Computed values

Within HSE06, Rh on Mg's site in MgO (space group Fm-3m) (charge 0, spin 1/2, about D4h symmetry, nucleus: Mg with 6 O at 2.09 to 2.13 Å, 2.98 Å from the atom with the most spin, mean of 8 alike) (remark: the isotropic part lacks core polarization) is found to have a ²⁵Mg principal hyperfine coupling constant of smallest magnitude of 0.18 MHz, a magnesium-25 hyperfine interaction along the principal axis of second-strongest coupling of 0.58 MHz and a magnesium-25 hyperfine interaction along the principal axis of strongest coupling of 0.63 MHz.